Computed values

Task: estimate the GGA-PBEsol result for the (110) facet of CrMo4Ta3 (space group P4/mmm, No. 123) (4.5 Å thick film).
Answer: density of states within about 0.2 eV of the Fermi level 1.300 states/eV per atom

Task: estimate the HSE result for the (100) facet of MoNb7 (space group I4/mmm, No. 139) (4.6 Å thick film).
Answer: density of states within about 0.2 eV of the Fermi level 0.951 states/eV per atom

Q: What does MS1 give for Ni2Mo (space group Cmcm, No. 63)?
A: The density of states within about 0.2 eV of the Fermi level is 0.522 states/eV per atom.

Q: What does DFT-LDA give for the (100) facet of InY4Se3 (space group I4/mmm, No. 139) (14.5 Å thick film)?
A: The density of states within about 0.2 eV of the Fermi level is 0.321 states/eV per atom.

Q: What does vdW-DF3-opt1 give for the (100) facet of AlCoLa (space group Pbcm, No. 57) (11.1 Å thick film)?
A: The density of states within about 0.2 eV of the Fermi level is 0.811 states/eV per atom.

Q: What does HSEsol give for CuAuSrGe2 (space group I-4m2, No. 119)?
A: The density of states within about 0.2 eV of the Fermi level is 0.266 states/eV per atom.

Task: estimate the r²SCAN-L result for Ga2Zn2Pt2Sc (space group R-3m, No. 166).
Answer: density of states within about 0.2 eV of the Fermi level 0.460 states/eV per atom

Task: estimate the HSEsol result for Ag4Si (space group P-42_1c, No. 114).
Answer: density of states within about 0.2 eV of the Fermi level 0.066 states/eV per atom

Q: What does HSE give for the (110) facet of CoRh2Se6 (space group C2/m, No. 12) (10.7 Å thick film)?
A: The density of states within about 0.2 eV of the Fermi level is 0.230 states/eV per atom.

Q: What does HSE give for the (110) facet of Ag4CoSc5 (space group P4/mmm, No. 123) (9.2 Å thick film)?
A: The density of states within about 0.2 eV of the Fermi level is 0.628 states/eV per atom, the spin polarisation near the Fermi level is -1.76 % and the largest spin moment on one atom is 1.783 μB.

Task: estimate the r²SCAN+SOC result for the (100) facet of SnIr2SrSb (space group P4/nmm, No. 129) (4.4 Å thick film).
Answer: density of states within about 0.2 eV of the Fermi level 0.611 states/eV per atom

Task: estimate the HSE result for the (110) facet of Mo3V5 (space group P4/mmm, No. 123) (10.7 Å thick film).
Answer: density of states within about 0.2 eV of the Fermi level 0.658 states/eV per atom

Task: estimate the DFT-LDA result for a nanosheet of Ge2SbS3 (space group P2_1/m, No. 11) (2 monolayers).
Answer: density of states within about 0.2 eV of the Fermi level 0.169 states/eV per atom

Q: What does HISS give for the (111) facet of L12 Pd3Mn (space group Pm-3m, No. 221) (11.1 Å thick film) (remark: doubtful)?
A: The density of states within about 0.2 eV of the Fermi level is 0.295 states/eV per atom.

Task: estimate the PBEsol+SOC result for a (0001)-oriented film of Co3Fe2 (t_film ≈ 10 Å, surface ∥ parent {111}_cubic, outermost Fe → Ni).
Answer: density of states within about 0.2 eV of the Fermi level 1.187 states/eV per atom, largest spin moment on one atom 1.701 μB and largest orbital moment on one atom, in size 0.074 μB

Task: estimate the r²SCAN+SOC result for SnPd2 (space group P-62m, No. 189) (remark: doubtful).
Answer: density of states within about 0.2 eV of the Fermi level 0.278 states/eV per atom

Task: estimate the WC result for In2TaTi3 (space group P4/mmm, No. 123).
Answer: density of states within about 0.2 eV of the Fermi level 0.733 states/eV per atom

Q: What does SOGGA give for AlCuAg (space group P2_1/m, No. 11)?
A: The density of states within about 0.2 eV of the Fermi level is 0.274 states/eV per atom.

Q: What does BEEF-vdW give for Sc2PBi (space group R-3m, No. 166)?
A: The density of states within about 0.2 eV of the Fermi level is 0.357 states/eV per atom and the mean Fermi velocity is 4.806 10⁵ m/s.

Q: What does HISS give for the (100) facet of Ga3PtLa (space group I4mm, No. 107) (6.5 Å thick film)?
A: The density of states within about 0.2 eV of the Fermi level is 0.484 states/eV per atom.

Q: What does r²SCAN+rVV10+SOC give for a nanosheet of SnAsTe3 (space group R3m, No. 160) (1L)?
A: The density of states within about 0.2 eV of the Fermi level is 0.472 states/eV per atom.

Task: estimate the HSE03 result for the (110) facet of Zn4PtLa5 (space group P4/mmm, No. 123) (5.2 Å thick film).
Answer: density of states within about 0.2 eV of the Fermi level 1.112 states/eV per atom

Task: estimate the r²SCAN result for Y2PdAuAl4 (space group Amm2).
Answer: density of states within about 0.2 eV of the Fermi level 0.239 states/eV per atom

Q: What does vdW-DF3-opt1 give for the (110) facet of Al6Pd5 (space group C2/m, No. 12) (11.0 Å thick film)?
A: The density of states within about 0.2 eV of the Fermi level is 0.458 states/eV per atom.